[HISS] IrRhZn4Si2, thin (11-20)-oriented layer, ≈8 Å thick, Ir → Ru substitution at the outermost Ir sites: calculated energy gap = 0.00 eV